Calculated properties

* gas-phase oxidative addition Ir(acac)(cod) + N2H4 → Ir(acac)(NH2)2(cod), acac: acetylacetonate, cod: 1,5-cyclooctadiene: transition-state theory with Eckart tunneling on ωB97M-V//ωB97X-D3(BJ) (remark: this method missed its lab check on rates; spin-contaminated; may be far slower at low pressure) decadic logarithm of the fraction of reactive collisions in the infinite-pressure limit at 100 °C -31.5, decadic logarithm of the fraction of reactive collisions in the infinite-pressure limit at 200 °C -26.0, decadic logarithm of the fraction of reactive collisions in the infinite-pressure limit at 300 °C -22.4, decadic logarithm of the fraction of reactive collisions in the infinite-pressure limit at 400 °C -19.9
* protolytic elimination of HF from Ti(CH3O)3F + CH3OH to form Ti(CH3O)4 in the gas phase: transition-state theory with Eckart tunneling on ωB97M-V//ωB97X-D3(BJ) (remark: this method missed its lab check on rates) decadic logarithm of the fraction of reactive collisions in the infinite-pressure limit at 100 °C -8.5, decadic logarithm of the fraction of reactive collisions in the infinite-pressure limit at 200 °C -7.8, decadic logarithm of the fraction of reactive collisions in the infinite-pressure limit at 300 °C -7.4, decadic logarithm of the fraction of reactive collisions in the infinite-pressure limit at 400 °C -7.1
* protolytic elimination of CH4 from AlH(CH3)Cl + H2 to form AlH2Cl in the gas phase: transition-state theory with Eckart tunneling on ωB97M-V//ωB97X-D3(BJ) (remark: this method missed its lab check on rates) decadic logarithm of the fraction of reactive collisions in the infinite-pressure limit at 100 °C -20.8, decadic logarithm of the fraction of reactive collisions in the infinite-pressure limit at 200 °C -17.3, decadic logarithm of the fraction of reactive collisions in the infinite-pressure limit at 300 °C -15.0, decadic logarithm of the fraction of reactive collisions in the infinite-pressure limit at 400 °C -13.3
* the gas-phase silylation HfF4 + SiHCl3 → Hf(SiCl3)F3 + HF: transition-state theory with Eckart tunneling on ωB97M-V//ωB97X-D3(BJ) (remark: not checked against measurements) decadic logarithm of the fraction of reactive collisions in the infinite-pressure limit at 100 °C -32.3, decadic logarithm of the fraction of reactive collisions in the infinite-pressure limit at 200 °C -26.5, decadic logarithm of the fraction of reactive collisions in the infinite-pressure limit at 300 °C -22.7, decadic logarithm of the fraction of reactive collisions in the infinite-pressure limit at 400 °C -20.0
* abstraction B(CH3)3(g) + CH3(g) → B(CH2)(CH3)2(g) + CH4(g): transition-state theory with Eckart tunneling on ωB97M-V//ωB97X-D3(BJ) decadic logarithm of the fraction of reactive collisions in the infinite-pressure limit at 100 °C -8.7, decadic logarithm of the fraction of reactive collisions in the infinite-pressure limit at 200 °C -7.7, decadic logarithm of the fraction of reactive collisions in the infinite-pressure limit at 300 °C -7.0, decadic logarithm of the fraction of reactive collisions in the infinite-pressure limit at 400 °C -6.5
* protolytic elimination of CH4 from GaH(CH3)2 + H2 to form GaH2(CH3) in the gas phase: transition-state theory with Eckart tunneling on ωB97M-V//ωB97X-D3(BJ) (remark: this method missed its lab check on rates) decadic logarithm of the fraction of reactive collisions in the infinite-pressure limit at 100 °C -21.6, decadic logarithm of the fraction of reactive collisions in the infinite-pressure limit at 200 °C -17.9, decadic logarithm of the fraction of reactive collisions in the infinite-pressure limit at 300 °C -15.4, decadic logarithm of the fraction of reactive collisions in the infinite-pressure limit at 400 °C -13.6
* protolytic elimination of HCl from WO2(CH3O)Cl + CH3OH to form WO2(CH3O)2 in the gas phase: transition-state theory with Eckart tunneling on ωB97M-V//ωB97X-D3(BJ) (remark: this method missed its lab check on rates) decadic logarithm of the fraction of reactive collisions in the infinite-pressure limit at 100 °C -8.6, decadic logarithm of the fraction of reactive collisions in the infinite-pressure limit at 200 °C -8.0, decadic logarithm of the fraction of reactive collisions in the infinite-pressure limit at 300 °C -7.6, decadic logarithm of the fraction of reactive collisions in the infinite-pressure limit at 400 °C -7.2
* the gas-phase protolysis Ta(CH3O)5 + HCl → Ta(CH3O)4Cl + CH3OH: transition-state theory with Eckart tunneling on ωB97M-V//ωB97X-D3(BJ) (remark: this method missed its lab check on rates; overstated, as the saddle lies below the reactants) decadic logarithm of the fraction of reactive collisions in the infinite-pressure limit at 100 °C -1.0, decadic logarithm of the fraction of reactive collisions in the infinite-pressure limit at 200 °C -1.8, decadic logarithm of the fraction of reactive collisions in the infinite-pressure limit at 300 °C -2.2, decadic logarithm of the fraction of reactive collisions in the infinite-pressure limit at 400 °C -2.6